Simulation summary

| formula | space group | case | theory | V/N [Å^3/atom] |
|---|---|---|---|---|
| PdMn₂Hf₃ | #123 | +2% (110) biaxial strain | SevenNet-0 (machine-learned potential) | 16.8 |
| CsRbIrCl4Br2 | I-4m2 | +2.4% biaxial strain in the (001) plane | DFT (r2SCAN) | 30.7 |